First-principles data

Formula	System	Functional	Remark	Result
α-cristobalite SiO2(101) surface with 4.9 single silanol groups per nm²	band of the Si-O stretch of O bonded to Hf and Si (mixed with the Hf-O stretch of O bonded to Hf and Si; one mode per cell) at the reacting site before the step Hf-O-H* + GaMe3 → Hf-O-GaMe2* + CH4 (earlier: HfCl4 binds at O-H and loses Cl as HCl, then H2O replaces the grafted group's Cl with OH, releasing HCl (three times)), slab model with a cell area of 1.6 nm²	rev-vdW-DF2	-	mean length of the bonds involved in the stretch 1.621 Å
Si(110) covered with hydrogen except at the reacting site	band of the symmetric Sn-H stretch of SnH3 bonded to Si (one mode per cell) at the reacting site after the step SnH4(g) → SnH3* + H* (at two bonded surface atoms (bare Si and bare Si)), slab model with a cell area of 1.3 nm²	rev-vdW-DF2	the product may have lower forms	mean length of the bonds involved in the stretch 1.729 Å
amorphous InGaZnO4 with 6.9 OH/nm²	band of the O-H stretch of OH bonded to Ga and In (mixed with the O-H stretch of OH bonded to two Zn; one mode per cell) at the reacting site after the step O-H* + O-SiH3* → (O)2SiH2* + H2 (earlier: SiH3(NiPr2) binds at O-H and loses NiPr2 as HNiPr2), slab model with a cell area of 1.2 nm²	rev-vdW-DF2	one small patch, and a learned potential made the glass; the product may have lower forms	mean length of the bonds involved in the stretch 0.976 Å
β-Si3N4(0001) covered with NH2 (6.0 nm⁻²) and NH (6.0 nm⁻²)	band of the Si-N stretch of NH2 bonded to Si (mixed with the motion of the slab's own bonds; the lower in wavenumber of 2 such; one mode per cell) at the reacting site before the step N-H* + N-Hf(NH2)3* → (N)2Hf(NH2)2* + NH3 (earlier: HfCl4 binds at N-H and loses Cl as HCl, then NH3 replaces the grafted group's Cl with NH2, releasing HCl (three times)), slab model with a cell area of 1.5 nm²	PBEsol	-	mean length of the bonds involved in the stretch 1.754 Å
bare InAs(110)	band of the Mo-Cl stretch of Cl bonded to Mo (one mode per cell) at the reacting site after the step MoO2Cl2 → MoO2Cl* + Cl*, 1.6 nm² cell	rev-vdW-DF2	the product may have lower forms	mean length of the bonds involved in the stretch 2.250 Å
bare rhodium (111) substrate	band of the C-C stretch of CH bonded to two C and Rh (mixed with the skeletal bend at Rh bonded to two C and 9 Rh; the 2nd highest in wavenumber of 3 such; one mode per cell) at the reacting site after the step RuCp2 → Ru(C5H5)* + C5H5*, slab model with a cell area of 1.0 nm²	r²SCAN+rVV10	the product may have lower forms	mean length of the bonds involved in the stretch 1.468 Å; longitudinal interatomic force constant (Cartesian IFC) of the bond 21.6 eV/Å²; proportion of the band due to the named motion 59 %
hydroxylated monoclinic HfO2(-111), with 2.3 terminal OH and 2.3 bridging OH per nm²	band of the antisymmetric Al-C stretch of CH2 bonded to Al and C (mixed with the bend of OH bonded to Al and Hf; one mode per cell) at the reacting site after the step O-H* + AlEt3 → O-AlEt2* + C2H6, 1.3 nm² cell	rev-vdW-DF2	the product may have lower forms	mean length of the bonds involved in the stretch 1.995 Å
hydroxylated (0001) surface of α-Al2O3 at a bridging OH coverage of 15.3 nm⁻²	band of the symmetric N-C stretch of CH3 bonded to N (mixed with the bend of OH bonded to two Al; rock of CH3 bonded to N; one mode per cell) at the reacting site after the step O-H* + SiMe2(NMe2)2 → O-SiMe2(NMe2)* + HNMe2, slab model with a cell area of 1.4 nm²	r²SCAN+rVV10	the product may have lower forms	mean length of the bonds involved in the stretch 1.456 Å; longitudinal interatomic force constant (Cartesian IFC) of the bond 20.2 eV/Å²; proportion of the band due to the named motion 41 %
OH-terminated monoclinic ZrO2(-111) (4.5 bridging OH nm⁻²)	band of the O-H stretch of OH bonded to Hf and two Zr (one mode per cell) at the reacting site after the step O-H* + O-HfCl3* → (O)2HfCl2* + HCl (earlier: HfCl4 binds at O-H and loses Cl as HCl), slab model with a cell area of 1.3 nm²	r²SCAN+rVV10	the product may have lower forms	mean length of the bonds involved in the stretch 0.967 Å; longitudinal interatomic force constant (Cartesian IFC) of the bond 47.2 eV/Å²
bare molybdenum (110) substrate	band of the C-C stretch of C bonded to three C and Ru (mixed with the antisymmetric deformation of CH3 bonded to C; one mode per cell) at the reacting site after the step Ru(dmbd)(CO)3 → Ru(dmbd)(CO)2* + CO* (dmbd = 2,3-dimethylbutadiene), slab model with a cell area of 1.1 nm²	PBEsol	the product may have lower forms	mean length of the bonds involved in the stretch 1.437 Å
bare tungsten (110) substrate	band of the symmetric W-C stretch of C bonded to O and three W (mixed with the skeletal bend at C bonded to O and three W; one mode per cell) at the reacting site after the step Ru(dmbd)(CO)3 → Ru(dmbd)(CO)2* + CO* (dmbd = 2,3-dimethylbutadiene), slab model with a cell area of 1.1 nm²	r²SCAN+rVV10	the product may have lower forms	mean length of the bonds involved in the stretch 2.139 Å; longitudinal interatomic force constant (Cartesian IFC) of the bond 9.3 eV/Å²; proportion of the band due to the named motion 52 %
adsorbate-free Ge(100) with tilted dimers in a p(2×2) arrangement	band of the N-C stretch of CH3 bonded to N (mixed with the N-C stretch of CH2 bonded to C and N; rock of CH3 bonded to C; the highest in wavenumber of 3 such; one mode per cell) at the reacting site after the step Hf(NEtMe)4 → Hf(NEtMe)3* + NEtMe*, slab model with a cell area of 1.3 nm²	PBEsol	another conformer than in r2SCAN+rVV10; the product may have lower forms	mean length of the bonds involved in the stretch 1.443 Å
Ru(0001), with a quarter layer of O in hcp hollows (2×2)	band of the antisymmetric C-H stretch of CH3 bonded to C (2 modes per cell) at the reacting site after the step Pt(MeCp)Me3 → Pt(MeCp)Me2* + Me*, 1.0 nm² cell	r²SCAN+rVV10	the product may have lower forms	mean length of the bonds involved in the stretch 1.093 Å; longitudinal interatomic force constant (Cartesian IFC) of the bond 29.9 eV/Å²
OH-functionalized 4H-SiC(0001) with one group per top-layer Si atom	band of the O-H stretch of hydrogen-bonded OH bonded to Hf and Si (the higher in wavenumber of 2 such; one mode per cell) at the reacting site after the step O-H* + Hf(NMe2)4 → O-Hf(NMe2)3* + HNMe2, slab model with a cell area of 1.0 nm²	r²SCAN+rVV10	an idealized termination; the product may have lower forms	mean length of the bonds involved in the stretch 0.976 Å; longitudinal interatomic force constant (Cartesian IFC) of the bond 43.1 eV/Å²; H···O hydrogen-bond length 2.12 Å